DFT results

With RPBE on r2SCAN geometries, we obtain for Sc migration by the vacancy mechanism in Ni3Si (Pm-3m) (starting from Sc on Ni's site and a vacancy of Ni, whose lowest pair has Sc moved to Si's site) (remark: not checked against measurements; the host rearranges differently round the pair and the lone vacancy) a vacancy–solute binding energy, positive for attraction of 0.49 eV.